Computed values

According to r2SCAN+rVV10, CuAu-ordered GaSb₀.₅As₀.₅ in P4̄m2, No. 115 has a κ_L along a at 300 K (BTE, r2SCAN) of 28.29 W m-1 K-1, a lattice thermal cond. κ_latt ∥ b (T = 300 K, r2SCAN, Boltzmann eq.) of 28.29 W m-1 K-1, a c-axis lattice thermal conductivity at 300 K from the Boltzmann transport equation with r2SCAN of 24.40 W m-1 K-1, a MFP below which phonons contribute 50% of κ_lat at 300 K (r²SCAN, BTE) of 209.5 nm, an average lattice thermal conductivity κ_L at 300 K without isotope scattering (Boltzmann transport equation, r2SCAN) of 27.51 W m-1 K-1 and a four-phonon contribution to the total scattering rate of heat-carrying phonons at 300 K (BTE, r2SCAN) of 13.0 %.